{"formula": "Z phase (TaCrN)", "xc": "optB88-vdW", "DOS near EF (about ±0.2 eV) [states/eV per atom]": 0.361}